Task: estimate the DFT-PBEsol result for monoclinic Ag<sub>2</sub>ZnSiO<sub>4</sub> (space group C2/m, No. 12).
Answer: mean electron effective mass 0.38 electron masses

Task: estimate the HISS result for monoclinic C<sub>2</sub>N<sub>2</sub>O<sub>6</sub>S<sub>2</sub> (space group C2/c, No. 15) (3 GPa).
Answer: mean electron effective mass 2.97 electron masses

Task: estimate the rVV10 result for monoclinic C<sub>12</sub>H<sub>14</sub>N<sub>2</sub>O<sub>2</sub>Te<sub>4</sub> (space group P2<sub>1</sub>/c, No. 14).
Answer: mean electron effective mass 2.09 electron masses

Task: estimate the HSE06+D3 result for cubic Xe (space group Im-3m, No. 229) (+1.2% shear deformation between [001] and [110]).
Answer: mean electron effective mass 0.46 electron masses

Task: estimate the DFT-PBEsol result for monoclinic MgIn<sub>2</sub>Se<sub>2</sub>Te<sub>2</sub> (space group C2, No. 5) (-1.2% isotropic strain within the (001) plane).
Answer: mean electron effective mass 0.13 electron masses

Q: What does DFT-HSE06 give for orthorhombic NaSb<sub>3</sub>O<sub>4</sub>Br<sub>2</sub> (space group Amm2, No. 38)?
A: The mean electron effective mass is 0.55 electron masses.

Q: What does DFT-PBEsol give for trigonal In<sub>2</sub>AlPAs<sub>2</sub> (space group P3m1, No. 156) (6 GPa)?
A: The mean electron effective mass is 0.07 electron masses.

Task: estimate the r²SCAN+rVV10 result for tetragonal CS<sub>2</sub> (space group P4<sub>2</sub>/mnm, No. 136) (+0.75% isotropic strain within the (001) plane) (remark: doubtful).
Answer: mean electron effective mass 1.13 electron masses

Task: estimate the r²SCAN+rVV10 result for C10H8Cl2F2N2Pt (space group P-1) (at 0.5 GPa).
Answer: mean electron effective mass 2.03 electron masses

Task: estimate the MS1 result for trigonal La<sub>2</sub>Y<sub>3</sub>ScS<sub>9</sub> (space group P3m1, No. 156).
Answer: mean electron effective mass 2.15 electron masses

Task: estimate the DFT-PBEsol result for orthorhombic Sc<sub>2</sub>S<sub>3</sub> (space group Fddd, No. 70) (under uniaxial strain of +1.6% in the [001] direction, other dimensions fixed) (remark: doubtful).
Answer: mean electron effective mass 0.43 electron masses

Q: What does DFT-PBEsol give for tetragonal CdLi<sub>2</sub>SiTe<sub>4</sub> (space group I-42m, No. 121) (remark: doubtful)?
A: The mean electron effective mass is 0.23 electron masses.